Formula; Space group; Case; Method; Result
Be2 Mg1 P2(10-11) surface; P-3m1, no. 164; film thickness 14.0 Å; SCAN; E_vac − E_CBM 3.01 eV
Br2 H2 O2 Pb1 Sr1; Cm, no. 8; -; TM; mh* (harmonic average over directions) 1.793 m₀